Calculated properties

DFT (PBEsol) predicts that wurtzite GaN with Zn on 16.7% of the cation sites and Si on 16.7% of the cation sites ((0001) film at +2% biaxial strain, one quasi-random Ga32Zn8Si8N48 cell) (remark: not checked against measurements) has an a-axis lattice parameter of 3.216 Å and a cell parameter c of 5.085 Å.

scalar-relativistic PBE0 gives an isolated As⁰–Br⁰ atom pair (lowest-energy state found, with respect to the isolated atoms) (remark: not checked against measurements) an interaction energy at a separation of 0.6 Å of 1050.1 eV, an interaction energy at a separation of 0.7 Å of 581.8 eV, an interaction energy at a separation of 0.8 Å of 339.1 eV, an interaction energy at a separation of 0.9 Å of 209.4 eV, an interaction energy at a separation of 1 Å of 134.7 eV and an interaction energy at a separation of 1.1 Å of 88.31 eV.

r2SCAN meta-GGA gives the coincidence interface of Ir(111) with Si-terminated 3C-SiC(111) (commensurate 4:3 interface supercell, rotated 30°, SiC strained 1.9%/1.9%) (remark: an idealized interface) a lowest formation energy of an interfacial Ir vacancy (against bulk Ir) of 1.28 eV and a lowest formation energy of an interfacial Ir interstitial (against bulk Ir) of 3.81 eV.

r2SCAN meta-GGA predicts that an O atom (bonded to 2 In and 2 Zn; 3.01 Å from the defect) at an O vacancy holding one H (charge -1; as H on metal; the missing O was bonded to 2 In and 2 Zn; nearest metals Zn at 1.9 Å, In at 1.9 Å, Zn at 2.3 Å, In at 2.6 Å and Zn at 3.7 Å) in a-In–Ga–Zn–O with cation ratio In:Ga:Zn = 2:1:3 (remark: not checked against measurements; a learned potential made the glass; it may ionize in a larger cell; metals trap two of the electrons, and in HSE06 such forms are almost never as stable as charge +1; without the cell's charged background, about 0.2 eV higher per unit of positive charge; with the core hole its sign may differ) has an initial-state O 1s core-level binding energy shift relative to the O average in the defect-free film of -0.22 eV and an initial-state contribution to the O 1s binding energy shift, referenced to the same atom with no defect present of -0.11 eV.